Calculated properties

| crystal | space group | case | theory | site-averaged isomer shift δ_IS (rel. to Ru metal) [mm/s] |
|---|---|---|---|---|
| Sc2Ru5AlSi2 | P4/mbm | 99Ru Mössbauer effect | r2SCAN meta-GGA | -0.35 |
| ScTi5Ru6 | Immm | 99Ru Mössbauer effect | r2SCAN meta-GGA | 0.01 |
| Sc2WRu5B2 | P4/mbm | 99Ru Mössbauer spectrum | r2SCAN meta-GGA | -0.12 |
| V3CrRu4 | Pmmm | 99Ru Mössbauer effect | r2SCAN meta-GGA | 0.05 |
| La3Ru2Ga2 | P21/m | 99Ru Mössbauer effect | r2SCAN meta-GGA | -0.15 |
| Mg3RuO6 | R-3 | 99Ru Mössbauer spectrum | r2SCAN meta-GGA | 0.36 |
| Sc2MoRu3 | Cmmm | 99Ru Mössbauer effect | r2SCAN meta-GGA | -0.04 |
| MgHf5Ru6 | Immm | 99Ru Mössbauer effect | r2SCAN meta-GGA | -0.14 |
| Ti6Ru7Al16 | Fm-3m | 99Ru Mössbauer effect | r2SCAN meta-GGA | -0.13 |
| V2MnRu5 | I4/mmm | 99Ru Mössbauer effect | r2SCAN meta-GGA | 0.10 |
| HfZr5Ru6 | Immm | 99Ru Mössbauer effect | r2SCAN meta-GGA | -0.06 |
| TiNb3Ru4 | P4/mmm | 99Ru Mössbauer effect | r2SCAN meta-GGA | 0.04 |
| V5Ru6Rh | Immm | 99Ru Mössbauer effect | r2SCAN meta-GGA | 0.05 |
| Sc4MgRu3 | P4/mmm | 99Ru Mössbauer spectrum | r2SCAN meta-GGA | -0.07 |
| Sc5Ru6Al | Immm | 99Ru Mössbauer effect | r2SCAN meta-GGA | -0.19 |
| MgV5Ru6 | Immm | 99Ru Mössbauer effect | r2SCAN meta-GGA | 0.02 |
| V5Ru6Pt | Immm | 99Ru Mössbauer effect | r2SCAN meta-GGA | 0.01 |
| Ru6ZnGa5 | Cmmm | 99Ru Mössbauer effect | r2SCAN meta-GGA | -0.57 |
| Sc2ZrRu3 | P-3m1 | 99Ru Mössbauer effect | r2SCAN meta-GGA | -0.09 |
| Sr4Ru4O11 | Pm | 99Ru Mössbauer effect | r2SCAN meta-GGA | -0.38 |
| Sc2HfRu3Si3 | Amm2 | 99Ru Mössbauer effect | r2SCAN meta-GGA | -0.26 |
| Y4Ru3Zn | P4/mmm | 99Ru Mössbauer spectrum | r2SCAN meta-GGA | -0.11 |
| Sc5HfRu6 | Immm | 99Ru Mössbauer effect | r2SCAN meta-GGA | -0.11 |
| Ba4Ru3NbO12 | R-3m | 99Ru Mössbauer effect | r2SCAN meta-GGA | -0.35 |